Calculated properties

When an O atom (bonded to 1 In and 2 Ga at 1.86 to 2.17 Å) in low-density amorphous InGaZnO4 (5.24 g/cm³) (defect-free, quenched sample 8) is calculated with r2SCAN with semicore states (remark: such values missed their lab check; a learned potential made the glass), the C_Q (e²qQ/h) of ¹⁷O is 5.55 MHz.